Calculated properties

| Formula | Symmetry | Theory | Result |
|---|---|---|---|
| KEu2Cl6 | P-31m | HSE06 | computed bandgap 0.00 eV |
| Mg2Co3As | R-3m | r2SCAN | ΔEf -0.12 eV atom⁻¹ |
| Na2CeMgS4 | P2/m | r2SCAN | electron effective mass 31.00 m_0 |
| BaFeF5 | C2/c | r2SCAN+U shifted to the HSE06 gap | E_onset (direct absorption, α = 1/μm) 4.99 eV; computed absorption onset relative to the band gap 0.06 eV; E_onset (direct absorption, α = 10/μm) 5.96 eV; direct optical absorption coefficient α at λ = 589 nm 0.00 per μm; limiting efficiency of a 0.5-micrometre-thick solar cell based on the direct absorption spectrum 0.0 % |
| PbCr3S5 | C2/m | r2SCAN | Pb-6s N(EF) per eV per Pb atom 0.027; Pb-6p N(EF) per eV per Pb atom 0.34; Cr-3d N(EF) per eV per Cr atom 0.39; S-3p N(EF) per eV per S atom 0.068 |
| Pd2Pt2P | Ccc2 | r2SCAN | lightness (L*) 79; CIELAB a* 1; b* 8; CIELAB chroma C* 8 |
| antiperovskite La3PbC | - | r2SCAN | Fermi-level DOS including spin-orbit effects 0.48 per eV per atom |
| Ba3Sb2O | Cmcm | r2SCAN+rVV10 | computed bandgap 0.37 eV |
| K2CeSc2Se6 | C2/m | r2SCAN+rVV10 | shear modulus 20.3 GPa; Young's modulus E 51.0 GPa; Poisson's ratio 0.25; density 4.07 g/cm^3; bulk modulus of elasticity 33.6 GPa; universal anisotropy 0.82 |
| ordered K0.5Li1.5PaSe3 | C2/m | HSE06 | computed Eg (direct) 2.09 eV |
| Sr6Se5 | C2/m | r2SCAN+rVV10 | ΔEf -2.13 eV atom⁻¹ |
| AlCrF6 | Fm-3m | r2SCAN+U | shortest Al–F bond length 1.80 Å; shortest Cr–F bond length 1.90 Å |
| Cs4UGe8O20 | P21/c | r2SCAN+U | ΔEf -2.16 eV atom⁻¹ |
| CsRbBeCl4 | P2_1/m | r2SCAN+rVV10 | valence-band separation Ev1 − Ev2 0.00 eV |
| ordered Cs0.5Na0.5BH4 | R-3m | r2SCAN | hull distance 8 meV/atom; cohesive energy per atom 3.15 eV atom⁻¹; density 2.13 g/cm^3 |
| C9H14Cl3HgN | Ama2 | r2SCAN+rVV10 | valence-band separation Ev1 − Ev2 0.12 eV |
| TiTaB4 | Immm | r2SCAN | width of the hyperbolic frequency range 0.00 eV; mean imaginary part of the interband dielectric function from 800 to 2500 nm 24 |
| C24H32FeN8O4 | P-1 | r2SCAN+rVV10 | mean net atomic charge of N from Bader analysis -1.35 e; mean net atomic charge of H from Bader analysis 0.06 e; mean net atomic charge of Fe from Bader analysis 1.61 e; mean net atomic charge of C from Bader analysis 0.51 e; mean net atomic charge of O from Bader analysis -1.26 e |
| MgPtZn | P-6m2 | r2SCAN | average Bader volume of Mg 5.6 Å³; average Bader volume of Pt 26.4 Å³; average Bader volume of Zn 15.3 Å³ |
| Ca2H2Te | I4/mmm | r2SCAN | computed bandgap 1.62 eV |
| Gd5Sb3 | P6_3/mcm | r2SCAN+rVV10 | N(EF) 0.46 per eV per atom |
| MnRhAs | P-62m | r2SCAN | 4p orbital population per As atom (occupied states) 3.8; occupied As 4p band center relative to the Fermi level -4.98 eV |
| TiVIn2 | P4/mmm | r2SCAN | reflectivity at 450 nm 46 %; reflectivity at 550 nm 51 %; reflectivity at 633 nm 51 %; reflectivity at 650 nm 51 % |
| FePd2Zn | P4/mmm | r2SCAN | interband ε2 at 0.5 eV 34; interband ε2 at 0.75 eV 26; interband ε2 at 1 eV 24; interband ε2 at 1.25 eV 24; interband ε2 at 1.5 eV 23; interband ε2 at 2 eV 16 |